| compound | symmetry | functional | incompressibility [GPa] |
|---|---|---|---|
| Mg5PdZn | P4/mmm, #123 | PET-OMat-S (machine-learned potential) | 49 |